| Crystal | Case | Functional | Remark | E$_{seg}$ at the most stable segregation site, relative to a substitutional site in bulk CuAl$_{2}$ (negative if bound) [eV] |
|---|---|---|---|---|
| Al on a Cu site at the Σ5 (310)[001] symmetric tilt grain boundary of θ-phase CuAl$_{2}$ | boundary-plane supercell of 0.91 nm² containing one antisite atom | RPBE | not checked against measurements | -0.01 |